chromium at the coincidence-lattice interface of molybdenum (110) with the tantalum-terminated (0001) face of WC-type TaN, one impurity atom per 1.05 nm², near-coincidence match of 15:14 surface cells, in-plane rotation 0.4°, misfit accommodated by straining TaN 1.4% and -0.7% by RPBE (remark: the same calculation in r2SCAN missed its lab check; an idealized interface, with no sites tried inside the TaN) -> Rice-Wang change in the work of separation per solute atom (negative if embrittling) (solute on the TaN fracture surface) 0.21 eV
amorphous Al2O3/amorphous InGaZn4O7 heterostructure, added Zn atom (bonded to 4 O at 1.92 to 2.11 Å; 2.1 Å into the amorphous Al2O3 from the interface) at Zn on Al's site (charge -1; 2.1 Å into the amorphous Al2O3 from the interface) in a stack by r2SCAN ΔSCF on HSE06 geometries (remark: atoms' shifts narrowly missed their lab check; one small model of the interface; includes this model's interface dipole) -> core-level Zn 2p binding-energy shift (relative to the mean line inside the amorphous InGaZn4O7 without the defect) -0.27 eV
a-In-Zn-O (cation ratio In:Zn = 1:5), Zn atom (with a share of the trapped electrons; neighbours O at 1.90 and 2.11 Å; H at 1.60 Å; nearest metal Zn at 2.88 Å; 1.6 Å from the defect) at an O vacancy with one H 2.3 Å away (charge -1; as H on metal; the missing O was bonded to 1 In and 4 Zn; the metals nearest to the vacant site are Zn at 1.5 Å, Zn at 1.7 Å, Zn at 2.0 Å, Zn at 2.4 Å and In at 2.4 Å) by HSE06 ΔSCF on r2SCAN geometries (remark: not checked against measurements; a learned potential made the glass; it may ionize in a larger cell; metals trap two of the electrons, and in HSE06 such forms are almost never as stable as charge +1; without the cell's charged background, about 0.2 eV higher per unit of positive charge) -> core-level Zn 2p binding-energy shift (relative to its element's mean in the defect-free film) 0.75 eV
gaseous GaH3(PMe3), name: trihydrido(trimethylphosphine)gallium by G0W0@ωB97X-D3(BJ)//ωB97X-D3(BJ) -> binding energy of occupied level 1 (counted from the highest, with levels of like energy grouped) 9.8 eV
bare Cu2O(111), surface Cu atom (bonded to O, and to O of the adsorbate; 0.6 Å below the adsorbate-free surface's top heavy atom) beside intact adsorbed acetic acid, coverage 0.81 per nm² by r2SCAN ΔSCF on r2SCAN+rVV10 geometries (remark: its lab check passed, but had no case like this; another termination may be more stable; the surface is metastable, as it has a lower form; includes a rearrangement of the slab; less sure for a transition metal in a compound) -> core-level Cu 2p3/2 binding-energy shift (relative to the substrate's own line) 0.27 eV, initial-state part of the Cu 2p3/2 shift (relative to the substrate's own line) -0.11 eV, final-state (screening) part of the Cu 2p3/2 shift (relative to the substrate's own line) 0.38 eV
hydroxylated h-La2O3(0001) (10.0 OH nm⁻²), band of the O-H stretch of OH bonded to three La (2 modes per cell) at the reacting site before the step O-H* + SiMe3(NMe2) → O-SiMe3* + HNMe2, simulation cell of 1.2 nm² by GGA-PBEsol (remark: not checked against measurements; one of several forms of this termination; rough, from few k-points) -> infrared intensity (per cell, summed over both in-plane directions) 0.8 km/mol
gas-phase dissociative electron attachment e⁻ + Cu(OH)(iPr-amd) → Cu(iPr-amd) + OH⁻, iPr-amd: N,N'-diisopropylacetamidinato by PBE0-D3(BJ)//ωB97X-D3(BJ) (remark: not checked against measurements) -> thermochemical threshold energy at 0 K 1.70 eV
decomposition of surface-bound CH3CH2OH to surface-bound CH3CHOH and H on Rh(111) with 3.0 coadsorbed PF3 per nm², A = 1.01 nm² by r2SCAN+rVV10//rev-vdW-DF2 (remark: not checked against measurements; the slab's lower magnetic state isn't used) -> reaction energy (each species adsorbed separately) -0.25 eV
the aqueous equilibrium [Fe(C2H3O2)2(H2O)4]⁺ + C2H3O2⁻ ⇌ [Fe(C2H3O2)3(H2O)3] + H2O, ligand, in any protonation state: acetate by r2SCAN-D4/SMD//B3LYP-D4 with no outer waters (remark: the same calculation in ωB97M-V/SMD missed its lab check; the method's mean absolute error on like measurements is 10.1 log units) -> log10 of the binding constant at 25 °C 11.0
cubic SrTiO3 (space group Pm-3m, cubic), As_{O} by DD-RSH-CAM (remark: this method missed its lab check) -> highest stable charge 7 e
Ge(111)–Cl (one Cl per surface Ge) after uptake of 0.8 O per nm², removal of one surface atom as GeO(g), cell area 1.25 nm² by HSE06//r2SCAN+rVV10 (remark: not checked against measurements; a rebuilt layer, which a real surface needn't reach; an upper bound) -> removal energy (at the easiest site found, with any ligands taken from the surface) 3.29 eV
amorphous In-Ga-Zn oxide (In:Ga:Zn = 3:2:1), Zn atom (bonded to 4 O; to 5 O without the defect; 3.10 Å from the defect) at an O vacancy with one H 2.4 Å away (charge -1; as H on metal; the missing O was bonded to 1 In, 1 Ga and 2 Zn; the metals nearest to the vacant site are In at 1.7 Å, In at 1.9 Å, Ga at 2.5 Å, In at 2.5 Å and In at 3.4 Å) by r²SCAN (remark: such values missed their lab check; a learned potential made the glass; it may ionize in a larger cell; metals trap two of the electrons, and in HSE06 such forms are almost never as stable as charge +1) -> quadrupole coupling C_Q of ⁶⁷Zn -19.0 MHz, field-gradient asymmetry η 0.28
wurtzite AlN (space group P63mc), Hf on Al's site next to Zn on Al's site, charge +1, spin 1/2, about Cs symmetry, nucleus: Al with 4 N at 1.89 to 1.90 Å, 2.89 Å from the atom with the most spin by DD-PBE0 on HSE06 geometries -> quadrupole coupling eQVzz/h of ²⁷Al 1.42 MHz, net spin on the atom (in its Voronoi cell) -0.003 electrons
α-Al2O3 (space group R-3c), Hf on Al's site next to interstitial H, charge +1, spin 1/2, about C1 symmetry, nucleus: Hf with 1 H at 1.92 Å and 6 O at 1.99 to 2.11 Å, part of the defect, 1.92 Å from the atom with the most spin by HSE (remark: this charge is never the stable one; the isotropic part lacks core polarization) -> isotropic ¹⁷⁷Hf hyperfine coupling a 52.9 MHz, axial ¹⁷⁷Hf hyperfine coupling b (A∥ = a + 2b) 15.6 MHz
amorphous In-Ga-Zn oxide (In:Ga:Zn = 2:1:2), O atom (neighbours Ga at 1.89 Å (which has 5 O), Zn at 1.90 Å (4 O), Zn at 1.91 Å (5 O); 3.95 Å from the defect) at an O vacancy (charge 0; the missing O was bonded to 1 In and 3 Zn; nearest metals Zn at 1.5 Å, In at 1.9 Å, Zn at 2.3 Å, Zn at 2.5 Å and Zn at 3.7 Å) by r2SCAN with half a core hole (remark: such values missed their lab check; a learned potential made the glass) -> shift of the onset of the O K-edge absorption (relative to the same atom without the defect) 0.17 eV, shift of the centroid of the O K-edge absorption (relative to the same atom without the defect) 0.46 eV
amorphous In-Ga oxide (In:Ga = 1:2), O atom (bonded to 2 In and 1 Ga at 1.80 to 2.20 Å), defect-free, quenched sample 4 by r²SCAN (remark: such values missed their lab check; a learned potential made the glass) -> quadrupole coupling C_Q of ¹⁷O 3.28 MHz, field-gradient asymmetry η 0.57
the gas-phase ligand exchange Cu(hfac)(vtms) + BH3 → CuH(vtms) + BH2OC(CF3)(CHC(CF3)(O)), hfac: hexafluoroacetylacetonate, vtms: vinyltrimethylsilane, SiC5H12 by PW6B95-D3(BJ)//ωB97X-D3(BJ) (remark: not checked against measurements) -> reaction enthalpy at 298 K 17.9 kJ/mol
AuAl2 (space group Fm-3m, cubic), Os_{Al}, rich limits from the elemental reference phases or the onset of spontaneous vacancy formation, neglecting secondary compound phases by RPBE on r2SCAN geometries (remark: not checked against measurements) -> solution energy (Au-rich, Os from bulk Os) 2.25 eV, solution energy (Al-rich, Os from bulk Os) 2.88 eV
a-Ga-Zn-O (cation ratio Ga:Zn = 1:2), O atom (bonded to 2 Ga and 2 Zn at 1.87 to 2.10 Å), pristine, quenched model 7 by HSE06 on r2SCAN geometries (remark: such values missed their lab check; a learned potential made the glass) -> quadrupole coupling C_Q of ¹⁷O -2.83 MHz
ZnInGaO4 (space group R3m, rhombohedral), F_{i}, ordered model, q = -1, n_def = 1×10²⁰ cm⁻³, without phonon-carrier scattering by HSE06 (partly with r2SCAN force constants) + T-matrix and Boltzmann transport (remark: the same calculation in r2SCAN missed its lab check on dopants that give free carriers; the defect's scattering is probably a little low; the real, disordered material conducts heat much less well) -> lattice thermal conductivity at 300 K (along c) 15.8 W/(m K)
B on Si's site near the interface of pseudomorphic Si0.75Ge0.25 on Si(001), d_int = 7.6 Å (in Si0.75Ge0.25, from interface #1) by TASK (remark: one site in one model; shallow levels aren't counted) -> stable charge across the gap of Si0.75Ge0.25 -1 e
the gas-phase dissociative ionization e⁻ + TeH(NiPr2) → TeH⁺ + NiPr2 + 2 e⁻ by PBE0-D3(BJ)//ωB97X-D3(BJ) (remark: not checked against measurements) -> thermochemical threshold energy at 0 K 10.62 eV
Sn_3 adsorbed on C54-phase TiSi2(001), clean surface, unreacted with the surface by RPBE (remark: the same calculation in r2SCAN+rVV10 missed its lab check; rests on an intact structure that is metastable against reacting with the surface; the thin slab distorts; the surface is metastable, as it has a lower form) -> energy of the heaped or upright form less the flat-lying form 1.88 eV
the reaction CH3CHOH* → CH3CHO* + H* on Pt(111) by harmonic transition-state theory on optB88-vdW//rev-vdW-DF2 (remark: the same calculation in rev-vdW-DF2 missed its lab check on barriers) -> log10 of the forward rate constant in s⁻¹ (200 °C) 8.5, log10 of the forward rate constant in s⁻¹ (300 °C) 9.5, log10 of the forward rate constant in s⁻¹ (400 °C) 10.2, log10 of the backward rate constant in s⁻¹ (300 °C, per site at unit coverages) 12.8